Task: estimate the r2SCAN on r2SCAN+rVV10 geometries result for a surface Al atom (bonded to H and 3 N; level with the adsorbate-free surface's top heavy atom) beside intact adsorbed SiHCl3 on clean (10-10) surface of AlN (adsorbed at a surface density of 1.08 × 10¹⁴ per cm²) (remark: partly dissociated, with a bond stretched by over 18%; at best metastable, as a reacted form is lower).
Answer: Bader charge of Al (ground state) 2.38 e and Bader charge of Al (with the core hole, counting its charge) 2.57 e